Computed values

* WSi₂ in I4/mmm, tetragonal, vacancy-assisted potassium migration, on Si's site, paired with a vacancy of Si: r²SCAN Bader charge of K (in the lowest state) 0.46 e, magnetic moment of K (in the lowest state) 0 μB, relaxation volume (in the lowest state) 8.7 Å³, shortest K-W distance (in the lowest state) 2.41 Å, shortest K-Si distance (in the lowest state) 2.66 Å
* added K atom in a-Ta₃₉Al₁₄N₄₇, relaxed from the largest voids, mean over sites: r²SCAN (remark: a learned potential made the glass) Bader charge of K (at rest) 0.67 e, Bader volume of K (at rest) 13.8 Å³, magnetic moment of K (at rest) 0 μB, distance from K to its nearest atom (at rest) 2.50 Å
* AuAl₂ in Fm3̄m, cubic, K_{Al} defect: r²SCAN Bader charge of K 0.63 e, magnetic moment of K 0 μB, relaxation volume 20.3 Å³, shortest K-Au distance 2.82 Å, shortest K-Al distance 3.14 Å
* MoN in Pnma, orthorhombic, vacancy-assisted potassium migration, on Mo's site, paired with a vacancy of Mo, axes b < c < a: r²SCAN (remark: a structure wasn't relaxed in its final electronic state) Bader charge of K (in the lowest state) 0.68 e, magnetic moment of K (in the lowest state) 0 μB, relaxation volume (in the lowest state) 4.6 Å³, shortest K-N distance (in the lowest state) 2.28 Å, shortest K-Mo distance (in the lowest state) 2.74 Å
* Ni₂Si in Pnma, orthorhombic, K_{Ni} defect, the lowest of the inequivalent sites: r²SCAN Bader charge of K 0.50 e, magnetic moment of K 0 μB, relaxation volume 18.2 Å³, shortest K-Si distance 2.63 Å, shortest K-Ni distance 2.65 Å
* Cu in Fm-3m, K on Cu's site: r²SCAN Bader charge of K 0.54 e, magnetic moment of K 0 μB, relaxation volume 17.3 Å³, shortest K-Cu distance 2.70 Å
* alpha-SnO in P4/nmm, K on Sn's site next to a vacancy of O, charge +1, atom: K with 3 O at 2.60 to 2.62 Å, part of the defect: r²SCAN Bader charge of K (ground state) 0.81 e
* added K atom in a-ZrB₂, relaxed from the largest voids, mean over sites: r²SCAN (remark: a learned potential made the glass) Bader charge of K (at the easiest hop's saddle) 0.49 e, Bader volume of K (at the easiest hop's saddle) 14.0 Å³, magnetic moment of K (at the easiest hop's saddle) 0 μB, distance from K to its nearest atom (at the easiest hop's saddle) 2.46 Å